Computed values

compound	space group	theory	atomic volume [Å3/atom]
Mg2NiP2	P3, #143	r2SCAN+rVV10	17.5